formula & space group & case & theory & remark & result \\
\hline
an extra Zr atom in amorphous Cu50Ta50 & - & relaxed from the largest voids, mean over sites & r2SCAN meta-GGA & not checked against measurements; a learned potential made the glass & solution energy with bulk zirconium as the reference state 0.49 eV \\
Mo3Si & Pm-3n & Ga on Si's site & optB86b-vdW on r²SCAN geometries & not checked against measurements & defect formation energy of dissolved Ga, chemical potentials fixed by bulk Ga and bulk Si 0.53 eV \\
La_i in amorphous Ta2N & - & seeded in the largest open-volume sites and relaxed, site-averaged & PBEsol on r²SCAN geometries & not checked against measurements; a learned potential made the glass; an estimate, as the glass settled further at some sites & solution energy with bulk lanthanum as the reference state 0.88 eV \\
dimolybdenum carbide & Pbcn & Li substitutional on Mo, chemical potentials bounded by the elemental phases or spontaneous vacancy formation, competing compounds not considered & r2SCAN meta-GGA & not checked against measurements & heat of solution of bulk lithium at the Mo-rich limit 0.60 eV; heat of solution of bulk lithium at the C-rich limit 0.35 eV \\
HfB2 & P6/mmm & Zn on Hf's site, rich limits set by the pure elements or spontaneous vacancies, ignoring other compounds & PBEsol on r²SCAN geometries & not checked against measurements; may not be converged with the cell's size & heat of solution of bulk zinc at the Hf-rich limit 4.73 eV; heat of solution of bulk zinc at the B-rich limit 1.50 eV \\
TiRu & Pm-3m & Pd substitutional on Ti, chemical potentials bounded by the elemental phases or spontaneous vacancy formation, competing compounds not considered & PBEsol on r²SCAN geometries & not checked against measurements; may not be converged with the cell's size & heat of solution of bulk palladium at the Ru-rich limit 0.61 eV; heat of solution of bulk palladium at the Ti-rich limit 2.12 eV \\
tantalum hemicarbide & P-3m1 & boron trapped by the carbon vacancy, B coordinated by 6 Ta, vacancy formation energy included, referenced to α-rhombohedral B and elemental C & PBEsol on rescaled r²SCAN geometries & not checked against measurements & solution energy without ZPE correction 0.72 eV \\
niobium diboride & P6/mmm & W substitutional on Nb & optB86b-vdW on r²SCAN geometries & not checked against measurements & defect formation energy of dissolved W, chemical potentials fixed by bulk W and bulk Nb 1.95 eV \\
non-crystalline As2Se3 & - & one HF molecule, at the minimum-energy site of one simulation cell, centre 2.72 Å from the closest atom of the guest-free glass, closest contact H···Se = 2.17 Å & PBE0-D3(BJ) on r²SCAN+rVV10 geometries & not checked against measurements; a learned potential made the glass & E(host + dissolved gas) − E(host) − E(free gas) -0.45 eV \\
Ti2CN & I4_1/amd & Ga substitutional on Ti, ordered alloy & r2SCAN meta-GGA & not checked against measurements & defect formation energy of dissolved Ga, chemical potentials fixed by bulk Ga and bulk Ti 4.65 eV \\
zirconium carbide & Fm-3m & Ti substitutional on Zr & r2SCAN meta-GGA & not checked against measurements & defect formation energy of dissolved Ti, chemical potentials fixed by bulk Ti and bulk Zr 0.62 eV \\
Ti2AlN & P63/mmc & Pt on N's site & optB86b-vdW on r²SCAN geometries & not checked against measurements & solution energy of Pt relative to bulk Pt and N2 7.55 eV \\
an extra Ni atom in amorphous sp²-bonded BN & - & charge +2, Fermi level at mid-gap, mean over cells' lowest sites & HSE06 on r²SCAN geometries & not checked against measurements; the glass is a bond-switching model; the glass settled further in some cells & solution energy relative to an isolated Ni atom -1.94 eV \\
iridium oxide & P4_2/mnm & Mn substitutional on Ir, chemical potentials bounded by the elemental phases or spontaneous vacancy formation, competing compounds not considered & r2SCAN meta-GGA & not checked against measurements & heat of solution of bulk manganese at the Ir-rich limit -2.93 eV; heat of solution of bulk manganese at the O-rich limit -5.79 eV \\
an extra Na atom in amorphous HfO2 & - & charge +1, Fermi level at mid-gap, mean over cells' lowest sites & PBEsol on r²SCAN geometries & not checked against measurements; a learned potential made the glass; the glass settled further in some cells & solution energy with bulk sodium as the reference state -1.48 eV; solution energy relative to an isolated Na atom -2.64 eV \\
pentatitanium trisilicide & P6_3/mcm & sulfur trapped by the titanium vacancy, ground-state Ti vacancy site, 5 Ti around S, vacancy formation counted, S referenced to gas-phase S2, removed Ti to the element & PBEsol on rescaled r²SCAN geometries & not checked against measurements; a site further from the vacancy may bind it more & solution energy without ZPE correction -0.58 eV; solution energy E_sol with r²SCAN ZPE -0.54 eV \\